We ran PBE0-D3(BJ)//ωB97X-D3(BJ) on the gas-phase dissociation Hthd → (CH3)3CC(O)CHC(OH)C(CH2)(CH3)2 + H (parent molecule: 2,2,6,6-tetramethyl-3,5-heptanedione (enol)) (remark: not checked against measurements) and found that its D_0 is 4.19 eV.